Calculated properties

Q: What does PBEsol+DMFT give for beta-MnO2 (P42/mnm)?
A: The largest lasting moment of a d shell in the paramagnet is 2.901 μB and the largest instantaneous moment of a d shell is 3.107 μB.

Task: estimate the PBEsol+DMFT result for CrFe3Sb4 (P-3m1, trigonal).
Answer: largest lasting moment of a d shell in the paramagnet 3.506 μB and largest instantaneous moment of a d shell 3.731 μB